Q: What does MACE-MPA-0 (machine-learned potential) give for a neutral N vacancy defect in niobium nitride NbN (space group I4$_{1}$md, tetragonal) (36-site supercell, μ_N at the N-rich limit)?
A: The E$_{f}$ is 3.1 eV.

Task: estimate the DFT-LDA result for a neutral As vacancy defect in Ga$_{3}$P$_{2}$As (space group I$\bar{4}$m2, tetragonal) (30-atom host supercell, chemical potentials taken from the elemental phases).
Answer: E$_{f}$ 3.1 eV

Q: What does DFT (PBEsol) give for a neutral Mg-on-Cd antisite defect in magnesium cadmium zinc oxide Mg$_{2}$CdZnO$_{4}$ (space group P3m1, trigonal) (32-atom host supercell, chemical potentials taken from the elemental phases)?
A: The E$_{f}$ is -3.5 eV.

Q: What does MACE-MPA-0 (machine-learned potential) give for a neutral C vacancy in TaNbC2 (space group R-3m) (28-atom cell, from the pure elements)?
A: The E$_{f}$ is 0.1 eV.

Q: What does PET-MAD-S 1.6 (machine-learned potential) give for a neutral P-on-As antisite (next to 1 Al and 3 Ga) in Ga3AlPAs3 (space group R3m) (32-atom cell, from the pure elements)?
A: The E$_{f}$ is -0.1 eV.

Task: estimate the DFT (PBE) result for a neutral In vacancy defect (site 2 of 2) in a sheet of BiIn$_{2}$SbTe$_{6}$ (20-atom host supercell, chemical potentials taken from the elemental phases).
Answer: E$_{f}$ 1.4 eV

Q: What does r2SCAN meta-GGA give for a neutral Mg interstitial in Ba$_{4}$Mg$_{2}$In$_{2}$Si$_{3}$Ge (space group Fmm2, orthorhombic) (24-atom host supercell, chemical potentials taken from the elemental phases)?
A: The E$_{f}$ is 0.5 eV.

Task: estimate the PET-MAD-S 1.6 (machine-learned potential) result for a neutral W vacancy defect in WPt intermetallic (space group P4/mmm, tetragonal) (32-site supercell, μ_W at the W-rich limit).
Answer: E$_{f}$ 1.1 eV